According to r2SCAN, a statistically disordered mixed crystal of Sc0.25Y0.75VO4 (I4_1/amd) has a volume per atom of 12.9 Å³/atom.

According to r²SCAN+rVV10, HgGeBr4 (C2/m) has a volume per atom of 29.3 Å³/atom.

According to r2SCAN, a statistically disordered mixed crystal of In1.792Al0.208O3 (R-3c) has a volume per atom of 12.3 Å³/atom.

At the r²SCAN+rVV10 level, yttrium tritelluride (Cmcm) shows a volume per atom of 30.0 Å³/atom.